Simulation summary

Formula; Space group; Theory; net spin moment [Bohr magnetons per atom]; experiment
CoY; R-3m; r²SCAN+rVV10; 0.00; CoY (amorphous): saturation moment per atom = 0.3 μB (film, 4.2 K)
Te3V2; P21/m; DFT (r2SCAN); 0.00; -
MnC4H4O4·4H2O; P-1; r²SCAN+U+rVV10; 0.20; -
CaO4RuSr; I4mm; DFT (r2SCAN); 0.29; -